Formula & Symmetry & Functional & Bulk modulus K [GPa] \\
\hline
Be$_{5}$Zr & No. 191 & r²SCAN & 129 \\